Calculated properties

Crystal  System  Method  Remark  E$_b$ = E$_{slab}$ + E$_{atom}$ − E$_{slab}$+atom [eV]
a single Cu adatom on Si(111), with one H on each top Si atom  unreacted with the surface  r2SCAN+rVV10  this method missed its lab check; an atom lies within the surface  2.19
a single Ti adatom on α-cristobalite SiO2(101) with 4.9 single silanols per nm²  unreacted with the surface  r2SCAN+rVV10  this method missed its lab check  0.95
single Rh atom adsorbed on monolayer 1T-PtSe$_2$  without surface reaction  PBEsol  the same calculation in r2SCAN+rVV10 missed its lab check  3.86
Ru adatom on Ti(0001)  without surface reaction  r2SCAN+rVV10  this method missed its lab check; the slab's magnetism may be an artefact  6.46
one nickel atom adsorbed on the bare (001) face of β-phase Mo$_2$N  without surface reaction  RPBE  the same calculation in r2SCAN+rVV10 missed its lab check  3.52
isolated Ti adatom on O-terminated TiN(111) (a full O monolayer in place of the next N layer)  without surface reaction  PBEsol  the same calculation in r2SCAN+rVV10 missed its lab check; an idealized termination  6.33
Al adatom on Ag(111)  without surface reaction  r2SCAN+rVV10  this method missed its lab check  2.64
lone Cu ad-atom directly on MgO(100), with no layer in between  without surface reaction  r2SCAN+rVV10  this method missed its lab check  1.36
lone Ta ad-atom directly on GaN(10$\bar{1}$0), with no layer in between  without surface reaction  HSE06+D3(BJ)//r2SCAN+rVV10  the same calculation in r2SCAN+rVV10 missed its lab check  5.90
a single Sb adatom on monolayer WS2  unreacted with the surface  PBEsol  the same calculation in r2SCAN+rVV10 missed its lab check  0.20
one Ru atom adsorbed on bare β-Mo$_2$N-type tetragonal W$_2$N(001)  without surface reaction  r2SCAN+rVV10  this method missed its lab check; rests on an intact structure that is metastable against reacting with the surface; the slab's magnetism may be an artefact; the surface is metastable, as it has a lower form  5.63
a single Ti adatom on bare TaC(100)  unreacted with the surface  r2SCAN+rVV10  this method missed its lab check  3.57
single Ir adatom on a free monolayer of MoS2, with one top S in 16 missing  without surface reaction  r2SCAN+rVV10  this method missed its lab check  5.45
single Rh adatom on fluorinated α-Al2O3(0001), with 15.3 bridging F per nm²  without surface reaction  rev-vdW-DF2  the same calculation in r2SCAN+rVV10 missed its lab check  0.13
single Bi adatom on Ru(0001), with a quarter layer of O in hcp hollows (2×2)  without surface reaction  RPBE  the same calculation in r2SCAN+rVV10 missed its lab check  3.01
a single Ag adatom on 4H-SiC(0001), with one H on each top Si atom  unreacted with the surface  PBEsol  the same calculation in r2SCAN+rVV10 missed its lab check  0.40